Calculated properties

compound; space group; method; result; experiment
Cu2HgSiSe4; Pmn21; Boltzmann equation in r2SCAN; "share of the lattice thermal conductivity that is tunnelling between modes at 300 K by the Boltzmann equation in r2SCAN 10.03 %; ratio of the best direction's lattice thermal conductivity to the worst's at 300 K by the Boltzmann equation in r2SCAN 1.34; lattice thermal conductivity in its worst direction at 300 K by the Boltzmann equation in r2SCAN 1.03 W/(m K); mean width of the phonons, as a share of their frequency, at 300 K by the Boltzmann equation in r2SCAN 4.27 %; mean lattice thermal conductivity at 300 K by the Boltzmann equation in r2SCAN 1.15 W/(m K); mean lattice thermal conductivity in r2SCAN at 300 K in grains of 20 nm 0.47 W/(m K)"; -
BaGeTeO6; P312, trigonal; Boltzmann equation in r2SCAN; "share of the lattice thermal conductivity that is tunnelling between modes at 300 K by the Boltzmann equation in r2SCAN 2.17 %; ratio of the best direction's lattice thermal conductivity to the worst's at 300 K by the Boltzmann equation in r2SCAN 2.19; lattice thermal conductivity in its worst direction at 300 K by the Boltzmann equation in r2SCAN 4.61 W/(m K); mean width of the phonons, as a share of their frequency, at 300 K by the Boltzmann equation in r2SCAN 1.11 %; mean lattice thermal conductivity at 300 K by the Boltzmann equation in r2SCAN 8.27 W/(m K); mean lattice thermal conductivity in r2SCAN at 300 K in grains of 20 nm 3.7 W/(m K)"; -
Sr3SnI2; C2/c; Boltzmann equation in r2SCAN+rVV10; "share of the lattice thermal conductivity that is tunnelling between modes at 300 K by the Boltzmann equation in r2SCAN 16.72 %; ratio of the best direction's lattice thermal conductivity to the worst's at 300 K by the Boltzmann equation in r2SCAN 1.51; lattice thermal conductivity in its worst direction at 300 K by the Boltzmann equation in r2SCAN 0.73 W/(m K); mean width of the phonons, as a share of their frequency, at 300 K by the Boltzmann equation in r2SCAN 3.33 %; mean lattice thermal conductivity at 300 K by the Boltzmann equation in r2SCAN 0.93 W/(m K)"; -
LiMoO2; F-43m, cubic; Boltzmann equation in r2SCAN; "share of the lattice thermal conductivity that is tunnelling between modes at 300 K by the Boltzmann equation in r2SCAN 3.13 %; ratio of the best direction's lattice thermal conductivity to the worst's at 300 K by the Boltzmann equation in r2SCAN 1.00; lattice thermal conductivity in its worst direction at 300 K by the Boltzmann equation in r2SCAN 12.35 W/(m K); mean width of the phonons, as a share of their frequency, at 300 K by the Boltzmann equation in r2SCAN 1.86 %; mean lattice thermal conductivity at 300 K by the Boltzmann equation in r2SCAN 12.35 W/(m K)"; -
BiSb3Te6; C2/m; Boltzmann equation in r2SCAN+rVV10; "share of the lattice thermal conductivity that is tunnelling between modes at 300 K by the Boltzmann equation in r2SCAN 18.00 %; ratio of the best direction's lattice thermal conductivity to the worst's at 300 K by the Boltzmann equation in r2SCAN 3.24; lattice thermal conductivity in its worst direction at 300 K by the Boltzmann equation in r2SCAN 0.48 W/(m K); mean width of the phonons, as a share of their frequency, at 300 K by the Boltzmann equation in r2SCAN 3.20 %; mean lattice thermal conductivity at 300 K by the Boltzmann equation in r2SCAN 1.19 W/(m K)"; Bi0.5Sb1.5Te3 (alloy, R-3m): thermal conductivity 0.9 W/(m K) (298 K, lattice part, p-type, excess Te)
β-PrZnPO; R-3m, rhombohedral; Boltzmann equation in r2SCAN; "share of the lattice thermal conductivity that is tunnelling between modes at 300 K by the Boltzmann equation in r2SCAN 1.00 %; ratio of the best direction's lattice thermal conductivity to the worst's at 300 K by the Boltzmann equation in r2SCAN 1.81; lattice thermal conductivity in its worst direction at 300 K by the Boltzmann equation in r2SCAN 6.37 W/(m K); mean width of the phonons, as a share of their frequency, at 300 K by the Boltzmann equation in r2SCAN 1.80 %; mean lattice thermal conductivity at 300 K by the Boltzmann equation in r2SCAN 9.79 W/(m K); lattice thermal conductivity in r2SCAN at 300 K in grains of 20 nm 2.80 W/(m K)"; -
pyrochlore La2Hf2O7; Fd-3m, cubic; Boltzmann equation in r2SCAN; "share of the lattice thermal conductivity that is tunnelling between modes at 300 K by the Boltzmann equation in r2SCAN 21.06 %; ratio of the best direction's lattice thermal conductivity to the worst's at 300 K by the Boltzmann equation in r2SCAN 1.00; lattice thermal conductivity in r2SCAN at 300 K in the worst direction 2.80 W/(m K); mean width of the phonons, as a share of their frequency, at 300 K by the Boltzmann equation in r2SCAN 4.14 %; mean lattice thermal conductivity at 300 K by the Boltzmann equation in r2SCAN 2.75 W/(m K)"; -
Na2TaNbO4; Pmma, orthorhombic; Boltzmann equation in r2SCAN; "share of the lattice thermal conductivity that is tunnelling between modes at 300 K by the Boltzmann equation in r2SCAN 1.00 %; ratio of the lattice thermal conductivity in r2SCAN at 300 K in the best direction to that in the worst 6.4; lattice thermal conductivity in r2SCAN at 300 K in the worst direction 6.51 W/(m K); mean width of the phonons, as a share of their frequency, in r2SCAN at 300 K 0.9 %; mean lattice thermal conductivity at 300 K by the Boltzmann equation in r2SCAN 25.26 W/(m K)"; -